Simulation summary

DFT-PBEsol gives Ru at the Σ13 (320)[001] symmetric tilt grain boundary in fcc Cu (one solute atom per 0.69 nm²) (remark: the same calculation in r2SCAN missed its lab check) an E_seg,min (from a bulk Cu substitutional site, negative if bound) of -0.16 eV.

DFT-PBEsol predicts that Nb at the coincidence interface of Cu(111) with Ti-terminated TiN(111) (one solute atom per 0.66 nm², matched at 4:3 surface cells, rotated by 30°, TiN strained by -2.4% and -2.4%) (remark: not checked against measurements; an idealized interface, with no sites tried inside the TiN) has an E_seg,min (from a bulk Cu substitutional site, negative if bound) of -0.54 eV.

DFT-r2SCAN predicts that Rh at the coincidence interface of Cu(111) with Ru(0001) (substituting on the most open Cu site, one solute atom per 0.72 nm², matched at 13:12 surface cells, rotated by 16.1°, Ru strained by -2.7% and -2.7%) (remark: not checked against measurements; an idealized interface, with no sites tried inside the Ru) has a segregation energy ΔE_seg from a bulk Cu substitutional site (negative if bound) of -0.02 eV.

DFT-r2SCAN predicts that manganese at the coincidence-lattice interface of copper (111) with the oxygen-terminated (0001) face of α-quartz SiO2 (one solute atom per 0.66 nm², matched at 4:1 surface cells, rotated by 0°, SiO2 strained by 2.8% and 2.8%) (remark: not checked against measurements; an idealized interface, with no sites tried inside the SiO2) has an E_seg,min (from a bulk Cu substitutional site, negative if bound) of -1.38 eV.

r2SCAN+rVV10 predicts that Pd at the CSL interface of Cu(111) with two graphene layers (one solute atom per 0.66 nm², matched at 12:13 surface cells, rotated by 16.1°, graphene strained by -1.5% and -1.5%) (remark: not checked against measurements; an idealized interface, with no sites tried inside the graphene) has an E_seg,min (from a bulk Cu substitutional site, negative if bound) of -0.23 eV.

DFT-r2SCAN predicts that V at the Cu/TaN coincidence phase boundary, (111) plane of Cu against the Ta-terminated (0001) plane of WC-type TaN (substituting on the most open Cu site, one solute atom per 0.66 nm², matched at 4:3 surface cells, rotated by 30°, TaN strained by -0.6% and -0.6%) (remark: not checked against measurements; an idealized interface, with no sites tried inside the TaN) has a segregation energy ΔE_seg from a bulk Cu substitutional site (negative if bound) of -0.50 eV.

DFT-PBEsol gives the Cu(111)/bcc Ta(110) CSL heterointerface containing Sb (one solute atom per 0.78 nm², matched at 14:10 surface cells, rotated by 10.2°, Ta strained by 3.1% and -2.7%) (remark: not checked against measurements; an idealized interface, with no sites tried inside the Ta) an E_seg,min (from a bulk Cu substitutional site, negative if bound) of -0.57 eV.

DFT-r2SCAN predicts that scandium at the coincidence-lattice interface of copper (111) with the aluminum-terminated (0001) face of α-phase Al2O3 (most stable interstitial site, one solute atom per 0.72 nm², matched at 13:4 surface cells, rotated by 13.9°, Al2O3 strained by -4.2% and -4.2%) (remark: not checked against measurements; an idealized interface, with no sites tried inside the Al2O3; the cell's two interfaces act on each other across the thin layer) has a segregation energy ΔE_seg from a bulk Cu substitutional site (negative if bound) of -1.65 eV.